DFT results

compound & symmetry & expt. & theory & remark & result \\
\hline
tetragonal Ta$_{4}$Re$_{3}$Si & I4/mcm & - & r2SCAN & - & volumetric mass density 16.88 g cm⁻³; energy above the lowest-energy combination of other phases 256 meV per atom; cohesive energy of the solid 7.68 eV/atom; electronic density of states at the Fermi level N(E$_{F}$) 0.58 per eV per atom \\
inverse trirutile Cr$_{2}$WO$_{6}$ & P4$_{2}$/mnm & density 6680 kg/m³ & r2SCAN & - & volumetric mass density 6.85 g cm⁻³; energy above the lowest-energy combination of other phases -14 meV per atom; cohesive energy of the solid 5.95 eV/atom \\
α-Na$_{2}$PtO$_{3}$ & - & - & r2SCAN & - & ΔE$_{f}$ -1.33 eV/atom \\
FeC7I2 & P2 & - & r²SCAN+rVV10 & - & volumetric mass density 3.51 g cm⁻³; energy above the lowest-energy combination of other phases 45 meV per atom; cohesive energy of the solid 6.24 eV/atom; electronic density of states at the Fermi level N(E$_{F}$) 0.02 per eV per atom \\
trigonal CaThI$_{4}$ & P3m1 & - & r²SCAN+rVV10 & the crystal is unstable & energy required to liberate iodine as a solid 1.74 eV per I atom \\
cubic Cs$_{2}$ZnVF$_{6}$ & Fm-3m & - & r²SCAN+U & - & ΔE$_{f}$ -2.90 eV/atom \\
orthorhombic Gd$_{2}$OSe$_{2}$ & Pnma & - & HSE06 & - & theoretical minimum vertical gap between the valence and conduction bands 2.45 eV \\
orthorhombic CsAu(OH)$_{4}$ & Amm2 & - & r²SCAN+rVV10 & - & V/N 12.4 Å3/atom \\